* Li3MnP2 (I-42d): r2SCAN magnetic moment 0.67 μB/atom
* GdAu2Si2 (I4/mmm): r2SCAN magnetic moment 0.00 μB/atom
* Ga2SeS (P-3m1): r2SCAN+rVV10 magnetic moment 0.00 μB/atom
* ZrTiSe2 (P-6m2): r2SCAN magnetic moment 0.00 μB/atom